formula  space group  case  method  a-axis length [angstrom]  cell length b [angstrom]  lattice parameter c [angstrom]  theoretical density [g/cm^3]  average nearest-neighbor distance ⟨d<sub>NN</sub>⟩ [angstrom]  shortest Ta–neighbor distance in the first coordination shell [angstrom]
WTa  P2/m  uniaxial strain ∥ [100]: -0.5%  r²SCAN  2.800  4.575  10.51  18.05  2.752  2.743